PBEsol predicts that the (001) facet of B20 GaPd (9.8 Å thick layer) has a surface formation energy of 1.30 J m-2.
r2SCAN gives the Ti_Nb^× defect in yttrium titanium niobium silicide (Y2TiNbSi2) (space group P-4m2) (supercell size: 24 atoms, reference: pure elements) an E_form of -0.09 eV.
r2SCAN predicts that the Zr_Ti defect in intermetallic HfTiMn4 (space group F-43m) (1/4 substitution) (remark: doubtful) has a substitution energy of 0.27 eV.
HSEsol predicts that the (11-20) surface of CsCrTe2 (space group R-3m) (8.3 Å film) (remark: doubtful: it includes the strain energy of another functional's geometry) has a surface formation energy of 0.37 J m-2.
HISS+SOC predicts that the (100) facet of intermetallic LaAu2GaSn (space group P4/nmm) (9.1 Å thick layer) has a calculated energy band gap of 0.00 eV.
HSE06 gives the Al_Au^× defect in intermetallic Sr2Au2Al (space group Fdd2) (supercell size: 30 atoms, reference: pure elements) (remark: doubtful: it includes the strain energy of another functional's geometry) an E_form of 1.09 eV.
PBEsol predicts that the Fe_Ni defect (5-fold site) in strontium manganese nickel germanide (Sr2MnNi3Ge4) (space group C222) (1/9 substitution) (remark: doubtful: it relaxed to a cell whose proportions differ from the given one's by over 8%) has an electronic density of states near the Fermi level (within about 0.4 eV) of 0.669 states/eV per atom, a degree of spin polarisation around EF of -5.95 %, a net spin magnetic moment per cell of 9.498 Bohr magnetons and a maximum site-projected spin moment of 2.837 Bohr magnetons.
r2SCAN+SOC predicts that the (101) facet of intermetallic ZrW4Mo5 (space group P4/mmm) (12.4 Å thick layer) has a surface formation energy of 3.43 J m-2.
HSE06 gives the (100) surface of Fr2MgF4 (space group I4/mmm) (4.2 Å film) a calculated energy band gap of 6.56 eV.
optPBE-vdW gives GeHf2Nb3Si2V (space group Amm2) (remark: doubtful: it includes the strain energy of another functional's geometry) an energy relative to the composition-weighted average of Nb3Hf3GeSi2 and Nb3V3GeSi2 in their P-62m forms of 11.46 meV per atom.
TM predicts that O8Sb2SrZr (space group Cmmm) has a ΔEf of -2.26 eV per atom.
r2SCAN predicts that the (010) facet of intermetallic CoPdAu2Sn4 (space group C2/m) (6.2 Å thick layer) has an E_vac − EF of 4.42 eV.
TM gives the Va_Mn^× defect in manganese palladium phosphide (MnPdP) (space group P4/nmm) (supercell size: 24 atoms, reference: pure elements) (remark: doubtful: it includes the strain energy of another functional's geometry) an E_form of 1.87 eV.
HSE06 predicts that the Va_Ge^× defect (site 5 of 9) in Ge9Si6Sn (space group R3m) (supercell size: 48 atoms, reference: pure elements) (remark: doubtful: it includes the strain energy of another functional's geometry) has an E_form of 3.29 eV.
PBEsol gives the Va_La^× defect in lanthanum yttrium oxide (LaYO3) (space group P-6m2) (supercell size: 45 atoms, reference: pure elements) (remark: doubtful) an E_form of 10.32 eV.
SCAN+rVV10 gives the Va_Cd^× defect (site 2 of 5) in cadmium mercury selenide (Cd5Hg2Se7) (space group P1) (supercell size: 28 atoms, reference: pure elements) (remark: doubtful: it includes the strain energy of another functional's geometry) an E_form of 3.46 eV.
PET-OMat-S (machine-learned potential) predicts that the Va_C^× defect (site 3 of 3) in tantalum tungsten carbide (Ta2W3C5) (space group Amm2) (supercell size: 30 atoms, reference: pure elements) has an E_form of 2.43 eV.
r2SCAN+SOC gives the Au_Ca^× defect in intermetallic Ca2Pd3AuGa4 (space group P-4m2) (30-site supercell) an electronic density of states near the Fermi level (within about 0.4 eV) of 0.450 states/eV per atom.
PBEsol predicts that rhenium telluride (ReTe2) (space group Pa-3) has an atomic volume of 22.5 A^3/atom.
PET-OMat-S (machine-learned potential) predicts that MnFeZnAl (space group Pmmm) has an elastic-constant Debye temperature TD of 444.2 K.
LDA gives the Zn_Pd defect in intermetallic PdAl (space group P213) (1/16 substitution) an electronic density of states near the Fermi level (within about 0.4 eV) of 0.171 states/eV per atom.
HSE06 gives silver copper oxide (AgCuO2) (space group P63/mmc) an electronic density of states near the Fermi level (within about 0.4 eV) of 0.015 states/eV per atom and a maximum site-projected spin moment of 1.066 Bohr magnetons.
HSE06 gives the Mg_Cu defect in CaCuLaSe2Te (space group Cmcm) (1/6 substitution) a calculated largest spacing between adjacent energy levels near the Fermi level of 1.555 eV and a calculated ε(lowest unoccupied) − ε(highest occupied) of 0.000 eV.
r2SCAN+SOC gives the (0001) facet of intermetallic Ta2Nb5 (space group R-3m) (13.3 Å thick layer) an E_vac − EF of 3.89 eV.
TPSS predicts that the Y_Al^× defect (9-fold site) in intermetallic Y3PdAl5 (space group P31m) (27-site supercell) has an electronic density of states near the Fermi level (within about 0.4 eV) of 0.468 states/eV per atom.
WC gives the (10-10) facet of AlGeO3 (space group P-31m) (12.6 Å thick layer) an E_vac − E_CBM of 3.50 eV.
HSE06 predicts that the Va_N^× defect (next to 4 Nb and 2 Ta) in tantalum niobium nitride (TaNb3N4) (space group Amm2) (24-site supercell) has a calculated ε(lowest unoccupied) − ε(highest occupied) of 0.000 eV.
BEEF-vdW predicts that CsN4NbRbV (space group F-43m) has a ν (Hill average) of 0.338, an aggregate compressional wave velocity VP of 5.787 km s⁻¹, a vt (polycrystal) of 2.860 km s⁻¹ and an elastic-constant Debye temperature TD of 350.7 K.
BLYP predicts that HfScNbB6 (space group P-6m2) has a calculated energy band gap of 0.00 eV.
HSE06 predicts that a (100) slab of magnesium tantalum nitride (Mg2TaN3) (~10 Å thick ({11-20} of the parent hexagonal lattice), outermost Mg replaced by Ca) has a calculated energy band gap of 2.55 eV.
HSE06 predicts that the (110) facet of intermetallic AgCu2 (space group I4/mmm) (5.7 Å thick layer) has an E_vac − EF of 4.41 eV.
MN12-L gives copper aluminum gallium bromide (Cu2AlGaBr8) (space group C2) a calculated energy band gap of 2.06 eV.